Crystal  Functional  Remark  Reaction energy with each species adsorbed separately [eV]
reaction Sc(cyclo[CCHCHCHCH])(Cp)* → Sc(Cp)* + cyclo[CCHCHCHCH]* on Al/Sc-terminated Al3Sc(111)  optB88-vdW//rev-vdW-DF2  this method puts whole depositions too far uphill  0.48